SrCuC (P-1, no. 2) by r2SCAN meta-GGA => magnetic moment 0.0 μB/atom
La2NiSnS6 (P-1, no. 2) by r2SCAN+rVV10 => magnetic moment 0.0 μB/atom
Ba2SnMo2N4 (P-1, no. 2) by r2SCAN meta-GGA (remark: the magnetic order is undecided) => largest atomic moment 0.19 μB, magnetisation 0.03 T, size of the spin polarisation at Fermi level 32 %, lead of parallel spins over the best other order 1 meV per magnetic atom
ZrSi2S6 (P21/c) by r2SCAN+rVV10 => theoretical band gap 1.2 eV
Ga2O2(SeO3) (Pbcm, no. 57) by r2SCAN+rVV10 => theoretical least direct gap 2.86 eV
Y2Mg4C3Se (P21/m) by r2SCAN meta-GGA => volume 19 Å³/atom
Li5Cd2In2Bi5(100) slab (C2/m, no. 12) by r2SCAN+rVV10 => work function 3.9 eV
NiBe2 (I4/mmm) by r2SCAN meta-GGA => density 5.01 g/cm³, energy above competing phases 33 meV/atom, cohesive energy 4.40 eV/atom, states at Fermi level 0.29 per eV per atom
Ga2AlB3 (C2/m, no. 12) by r2SCAN meta-GGA => density 4.38 g/cm³, energy above competing phases 86 meV/atom, cohesive energy 4.59 eV/atom, states at Fermi level 0.22 per eV per atom
SrCdGe (Pnma, no. 62) by r2SCAN+rVV10 => volume 25 Å³/atom
cobalt metaborate (P1, no. 1) by r2SCAN+U (remark: the magnetic order is undecided) => magnetic moment 0.0 μB/atom
InGaV2O6 (C2/m) by r2SCAN+U => energy above competing phases 6 meV/atom
Ni2Sc2Te5 (P21/m, no. 11) by r2SCAN+rVV10 => magnetic moment 0.0 μB/atom
YMgZnAlSe5 (P3m1, no. 156) by optB86b-vdW => magnetic moment 0.0 μB/atom
TiMoBe4 (P63/mmc, no. 194) by DFT (PBEsol) => volume 10 Å³/atom
WIr3Si4 (P-6m2, no. 187) by r2SCAN meta-GGA => formation energy -0.3 eV/atom
Ga4SnSb2Se(211) slab (I-42m, no. 121) by r2SCAN+rVV10 => surface energy 0.7 J/m2
Mn2AlGe2 (P4/nmm, no. 129) by r2SCAN meta-GGA => formation energy -0.1 eV/atom
RhInSb2 (Cmce, no. 64) by r2SCAN+rVV10 => magnetic moment 0.0 μB/atom
Nb2WCoB3 (Cmcm, no. 63) by r2SCAN meta-GGA => shear modulus 207 GPa, Young's modulus 501 GPa
LaCr2B3 (P-3m1, no. 164) by r2SCAN meta-GGA => magnetic moment 0.0 μB/atom
Ta6ReAu(210) slab (Pm-3, no. 200) by r2SCAN meta-GGA => surface energy 2.9 J/m2
Rb7InGe8Te12 (R3, no. 146) by mBJ => theoretical band gap in mBJ 1.73 eV
Hf3W6Si10O35 (C2) by r2SCAN+U => shear modulus 69 GPa, Young's modulus 182 GPa